Calculated properties

Experiment gives Nb (Im-3m) a bulk modulus of 170.2 GPa (298 K, isothermal). With PET-OMAD-S (machine-learned potential), we obtain for niobium metal (Nb) (space group Im3̄m) a bulk modulus of 147 GPa.
With DFT-PBE, we obtain for Co₄GaMn₂Sn (space group R3̄m) (remark: doubtful: it includes the strain energy of another functional's geometry) a formation energy of -0.15 eV/atom.
Calculations on Au₅Ni₃Sn₈ (space group P3̄m1) with DFT-PBE yield a volume of 21.4 Å³/atom.
Calculations on AsIn₂P (space group R3m) ((112̄0)-plane biaxial strain: +1.2%) with MACE-MPA-0 (machine-learned potential) yield an energy relative to the unstrained cell of 2.676 meV/atom and a mean in-plane stress, positive in tension of 1.260 GPa.